DFT results

- Tc4Os4CN in P3m1: r2SCAN meta-GGA 1/α at 30.4 nm (TDDFT) 20.3 nm, 1/α at 58.4 nm (TDDFT) 3.9 nm, 30.4 nm reflectivity calculated with time-dependent DFT 0.76 %, 58.4 nm reflectivity calculated with time-dependent DFT 37.8 %
- Mn2CoB2 in Cmmm: r2SCAN meta-GGA 1/α at 30.4 nm (TDDFT) 22.9 nm, 1/α at 58.4 nm (TDDFT) 6.7 nm, 30.4 nm reflectivity calculated with time-dependent DFT 0.82 %, 58.4 nm reflectivity calculated with time-dependent DFT 24.5 %
- AlGe in P-1: r2SCAN meta-GGA 1/α at 30.4 nm (TDDFT) 106.3 nm, 1/α at 58.4 nm (TDDFT) 119.1 nm, 30.4 nm reflectivity calculated with time-dependent DFT 0.09 %, 58.4 nm reflectivity calculated with time-dependent DFT 2.4 %
- ReRuOs in Cmcm: r2SCAN meta-GGA 1/α at 30.4 nm (TDDFT) 23.9 nm, 1/α at 58.4 nm (TDDFT) 3.7 nm, 30.4 nm reflectivity calculated with time-dependent DFT 0.85 %, 58.4 nm reflectivity calculated with time-dependent DFT 42.4 %
- barium boride (BaB6) in Pm-3m: r2SCAN meta-GGA 1/α at 30.4 nm (TDDFT) 54.2 nm, 1/α at 58.4 nm (TDDFT) 8.7 nm, 30.4 nm reflectivity calculated with time-dependent DFT 1.02 %, 58.4 nm reflectivity calculated with time-dependent DFT 10.9 %
- aluminium monosulfide (AlS) in P-3m1: r2SCAN meta-GGA 1/α at 30.4 nm (TDDFT) 468.7 nm, 1/α at 58.4 nm (TDDFT) 28.4 nm, 30.4 nm reflectivity calculated with time-dependent DFT 0.17 %, 58.4 nm reflectivity calculated with time-dependent DFT 5.4 %
- V12Al3C8 in P6_3/mcm: r2SCAN meta-GGA 1/α at 30.4 nm (TDDFT) 21.8 nm, 1/α at 58.4 nm (TDDFT) 8.4 nm, 30.4 nm reflectivity calculated with time-dependent DFT 0.32 %, 58.4 nm reflectivity calculated with time-dependent DFT 15.0 %
- W5B4C3 in R3m: r2SCAN meta-GGA 1/α at 30.4 nm (TDDFT) 21.5 nm, 1/α at 58.4 nm (TDDFT) 5.2 nm, 30.4 nm reflectivity calculated with time-dependent DFT 0.40 %, 58.4 nm reflectivity calculated with time-dependent DFT 43.6 %